Computed values

When a free-standing (001)-oriented anatase TiO2 film (I41/amd, 6 cation layers thick) (2×2 in-plane cell, uptake of 3 HF per face per 57 Å²) is calculated with r2SCAN+rVV10 (remark: not checked against measurements), the mean d(cation–F) for 1-coordinate F at the surface is 1.84 Å, the average Bader charge of surface F bonded to 1 cation is -0.69 e, the mean bond distance from surface F to its 2 nearest-neighbor cations is 2.02 Å, the average net atomic charge (Bader) of surface fluorine with 2 cation neighbors is -0.76 e, the mean bond distance from surface O to its 2 nearest-neighbor cations is 1.82 Å and the average net atomic charge (Bader) of surface oxygen with 2 cation neighbors is -1.07 e.

We ran r2SCAN+rVV10 on a freestanding ZrO2 membrane with (011) faces and 8 cation layers, derived from the polar oIII polymorph (Pca2_1) (polar axis along c, 3 O per surface replaced by 2 F each, per 38 Å² cell) (remark: not checked against measurements) and found that its mean bond length of F bound to 1 cation (at the polarization's negative face) is 1.90 Å, its mean Bader charge of F bound to 1 cation (at the polarization's negative face) is -0.67 e, its average bond length of 3-fold coordinated F at the negative polar surface is 2.29 Å, its average Bader charge of 3-fold cation-coordinated fluorine at the negatively polarized surface is -0.79 e, its average bond length of 3-fold coordinated O at the negative polar surface is 2.08 Å and its average Bader charge of 3-fold cation-coordinated oxygen at the negatively polarized surface is -1.26 e.

When a freestanding Hf0.5Zr0.5O2 membrane with (101) faces and 6 cation layers, derived from the polar oIII polymorph (Pca2_1) (polar c axis, alternating Hf/Zr planes, 1 × (F⁻ added to the positive face, O → F on the negative face) per 37 Å² surface cell) is calculated with r2SCAN+rVV10 (remark: not checked against measurements), the mean bond length of F bound to 1 cation (at the polarization's negative face) is 1.91 Å, the mean Bader charge of F bound to 1 cation (at the polarization's negative face) is -0.71 e, the average bond length of 3-fold coordinated O at the negative polar surface is 2.12 Å and the average Bader charge of 3-fold cation-coordinated oxygen at the negatively polarized surface is -1.31 e.

When a freestanding HfO2 membrane with (111) faces and 5 cation layers, derived from the polar oIII polymorph (Pca2_1) (bulk P along [001], HF surface density of 1 per 45 Å² on each of the two faces) is calculated with r2SCAN+rVV10 (remark: not checked against measurements), the mean bond length of F bound to 1 cation (at the polarization's positive face) is 1.99 Å, the mean Bader charge of F bound to 1 cation (at the polarization's positive face) is -0.75 e, the mean bond length of oxygen with 3 cation neighbours on the positively polarised face is 2.14 Å, the average Bader charge of 3-fold coordinated O on the positive polar surface is -1.32 e, the mean bond length of oxygen with 4 cation neighbours on the positively polarised face is 2.17 Å and the average Bader charge of 4-fold coordinated O on the positive polar surface is -1.34 e.

When free-standing Al2O3(001) (θ parent phase, C2/m, thickness of 6 cation layers) (indexing cell 11.8 × 2.9 × 5.6 Å, surface cell 2×1, HF coverage per face: 2 per 34 Å²) is calculated with r2SCAN+rVV10 (remark: not checked against measurements), the mean d(cation–F) for 1-coordinate F at the surface is 1.67 Å, the average Bader charge of surface F bonded to 1 cation is -0.85 e, the mean bond distance from surface O to its 3 nearest-neighbor cations is 1.78 Å, the average net atomic charge (Bader) of surface oxygen with 3 cation neighbors is -1.66 e, the mean bond distance from surface O to its 4 nearest-neighbor cations is 1.93 Å and the average net atomic charge (Bader) of surface oxygen with 4 cation neighbors is -1.68 e.